At the transition-state theory on optB88-vdW//r2SCAN+rVV10 level, the reaction N-H* + MoO2(acac)2 → N-MoO2(acac)* + Hacac (MoO2(acac)2 = bis(acetylacetonato)dioxomolybdenum) on NH2/NH-terminated amorphous Si3N4 (4.3 NH2/nm², 4.3 NH/nm²) (10 Pa gas pressure, 2.33 nm² cell) (remark: not checked against measurements; its edge-sharing tetrahedra may be unusually reactive; one patch of a glass that a learned potential made; the slab has a lower form) shows an Arrhenius activation energy of the gaseous product's desorption step, 250 °C of 0.71 eV and a 250 °C desorption rate constant of the gaseous product, as log10(k/s⁻¹) of 11.4.
At the transition-state theory on optB88-vdW//r2SCAN+rVV10 level, the reaction C5H13O3Si* + H* → C5H14O3Si at a full inhibitor layer of trimethoxy(propyl)silane (bound by Si(nPr)(OMe)3 + H* → SiC5H13O2* + CH4O; 2.5 per nm²) on amorphous HfO2 film surface with an areal OH density of 6.7/nm² (in-plane cell area 1.19 nm²) (remark: r2SCAN+rVV10 missed its lab check on layers' densities and losses; one patch of a glass that a learned potential made) shows an Arrhenius activation energy of the gaseous product's desorption step, 250 °C of 1.16 eV and a 250 °C desorption rate constant of the gaseous product, as log10(k/s⁻¹) of 8.8.